{"compound": "TiBr2", "space_group": "Fm-3m", "method": "MS2", "highest spin magnetic moment among all atomic sites [μB]": 1.485}
{"compound": "cubic titanium nickel tin", "space_group": "F-43m", "system": "lattice parameters set to HfNiSn values", "method": "PBEsol", "highest spin magnetic moment among all atomic sites [μB]": 0.000}
{"compound": "cubic NiTiGe", "space_group": "F-43m", "system": "lattice parameters set to TiNiSb values", "method": "LDA", "highest spin magnetic moment among all atomic sites [μB]": 0.000}
{"compound": "cubic Au3Mo", "space_group": "Fm-3m", "method": "PBE", "remark": "not the ground state", "highest spin magnetic moment among all atomic sites [μB]": 1.138}